{"compound": "Ti at the Σ9 (221)[1-10] symmetric tilt grain boundary in fcc Cu", "system": "one solute atom per 0.77 nm²", "method": "RPBE", "remark": "only its sign in r2SCAN was checked against measurements", "effect of solute on work of separation, per solute atom, Rice-Wang (positive = cohesion-enhancing, negative = embrittling), ground-state solute site on either fracture surface [eV]": -0.08}
{"compound": "Zr at the (10-11)[1-210] symmetric tilt grain boundary of hcp Ru", "system": "area per solute atom of 0.66 nm²", "method": "RPBE", "remark": "only its sign in r2SCAN was checked against measurements", "effect of solute on work of separation, per solute atom, Rice-Wang (positive = cohesion-enhancing, negative = embrittling), ground-state solute site on either fracture surface [eV]": -0.81}
{"compound": "O at the Σ7 (321)[-111] STGB of bcc Mo", "system": "area per solute atom of 0.93 nm²", "method": "RPBE", "remark": "only its sign in r2SCAN was checked against measurements", "free-surface minus interface segregation energy per solute atom (Rice-Wang, negative = embrittling), with the solute at its as-cleaved surface site [eV]": -1.59}
{"compound": "Ti substituting for Al at the Σ3 (111)[1-10] symmetric tilt grain boundary in CsCl-type NiAl", "system": "one solute atom per 0.57 nm²", "method": "r²SCAN", "remark": "not checked against measurements", "effect of solute on work of separation, per solute atom, Rice-Wang (positive = cohesion-enhancing, negative = embrittling), ground-state solute site on either fracture surface [eV]": -0.04, "change in the Griffith work of interfacial separation due to the solute (most stable site on either fracture surface) [J m-2]": -0.01, "free-surface segregation energy ΔE_seg^FS in NiAl, relative to the solute on a substitutional bulk site, for the most stable site on either fracture surface (negative = segregation favored) [eV]": -0.40}